{"compound": "GaAlPd2Mg6", "space_group": "#25", "method": "DFT (r2SCAN)", "average volume per atom [Å³/atom]": 19}
{"compound": "Sn3ZnMg4", "space_group": "#123", "system": "(110) surface, slab thickness = 11.3 Å", "method": "N12", "density of states within about 0.2 eV of the Fermi energy [states/eV per atom]": 0.404}
{"compound": "kyanite (Al2SiO5)", "space_group": "P-1", "system": "Ir substituting for Al (site 1 of 4), 1 in 8", "method": "LAK", "remark": "doubtful: it includes the strain energy of another functional's geometry", "substitutional energy [eV]": 7.6}
{"compound": "TlRuF6", "space_group": "#148", "system": "Ti_Ru, 1 out of 4", "method": "hybrid DFT (HSE06)", "calculated max. energy gap near EF [eV]": 1.461, "calculated energy gap between occupied and unoccupied states [eV]": 0.000, "total magnetization of the cell [μB]": 8, "maximum local spin moment [μB]": 1.882}
{"compound": "Ni5Ge", "space_group": "#12", "system": "(100) surface, slab thickness = 7.4 Å", "method": "hybrid DFT (HSE06)", "calculated Eg [eV]": 0.0}
{"compound": "Ga4Pd3IrY2", "space_group": "#115", "system": "Ag_Ir, 1 out of 4", "method": "DFT (PBEsol)", "substitutional energy [eV]": 0.8}
{"compound": "GaCuHfSc", "space_group": "#216", "system": "(110) surface, slab thickness = 4.6 Å", "method": "DFT (r2SCAN)", "remark": "doubtful", "density of states within about 0.2 eV of the Fermi energy [states/eV per atom]": 0.649, "maximum local spin moment [μB]": 0.356}
{"compound": "Cu4Au", "space_group": "#71", "system": "(010) surface, slab thickness = 5.3 Å", "method": "DFT (LDA)", "surface energy [J m-2]": 2.2, "lab value": "Cu0.8Au0.2 (alloy): mean surface energy = 1.16 J/m² (1123 K)"}